Computed values

1. orthorhombic CoSiTi in Pnma, (100) facet, d<sub>slab</sub> = 6.1 Å: DFT (PBE) N(E) within ~0.2 eV of E<sub>F</sub> 0.934 states/eV per atom
2. tetragonal Ru<sub>2</sub>Si<sub>2</sub>Y in I4/mmm: DFT (PBE) N(E) within ~0.2 eV of E<sub>F</sub> 0.505 states/eV per atom
3. niobium diboride (NbB<sub>2</sub>), film with its surfaces parallel to the (11-20) planes, thickness ≈ 9 Å, Hf substituted for the outermost Nb: DFT (PBEsol) N(E) within ~0.2 eV of E<sub>F</sub> 0.141 states/eV per atom
4. nickel monosilicide (NiSi), film with its surfaces parallel to the (100) planes, thickness ≈ 8 Å, Al substituted for the outermost Si: DFT (PBEsol) N(E) within ~0.2 eV of E<sub>F</sub> 0.540 states/eV per atom
5. boron arsenide (BAs), film with its surfaces parallel to the (110) planes, thickness ≈ 14 Å, Sb substituted for the outermost As: DFT (PBEsol) N(E) within ~0.2 eV of E<sub>F</sub> 0.061 states/eV per atom
6. bcc niobium, (111) facet, d<sub>slab</sub> = 7.5 Å: rev-vdW-DF2 N(E) within ~0.2 eV of E<sub>F</sub> 1.058 states/eV per atom
7. Hf2CSi in Pmn21: DFT (PBEsol) N(E) within ~0.2 eV of E<sub>F</sub> 0.446 states/eV per atom
8. hexagonal Sc<sub>2</sub>Si<sub>3</sub>Y<sub>2</sub> in P-6m2, (11-20) facet, d<sub>slab</sub> = 11.8 Å: DFT (r2SCAN) N(E) within ~0.2 eV of E<sub>F</sub> 0.564 states/eV per atom
9. epsilon-iron, (10-11) facet, d<sub>slab</sub> = 5.6 Å: DFT (PBE) (remark: doubtful) N(E) within ~0.2 eV of E<sub>F</sub> 2.062 states/eV per atom
10. D019 Mg<sub>3</sub>Sn, (0001) facet, d<sub>slab</sub> = 13.0 Å: DFT (PBE) (remark: doubtful) N(E) within ~0.2 eV of E<sub>F</sub> 0.386 states/eV per atom
11. monoclinic AuPt<sub>3</sub> in C2/c, (001) facet, d<sub>slab</sub> = 4.6 Å: PW91 N(E) within ~0.2 eV of E<sub>F</sub> 1.421 states/eV per atom
12. TaWC in P3m1: DFT (PBE) N(E) within ~0.2 eV of E<sub>F</sub> 0.323 states/eV per atom, ⟨v<sub>F</sub>⟩ 6.818 10⁵ m/s